solid Hf(C13H21)(C7H7) (C13H21 has SMILES CC(C)(C)c1cc[c-](C(C)(C)C)c1, C7H7 has SMILES C1=CC=C[CH-]C=C1), molecular solid, P21/c, 4 f.u. per primitive cell, assumed isostructural with the zirconium analogue by rev-vdW-DF2 => mean Hf-C bond length 2.377 Å, shortest intermolecular C-H contact 2.46 Å, shortest intermolecular H-H contact 2.10 Å, shortest intermolecular C-C contact 3.41 Å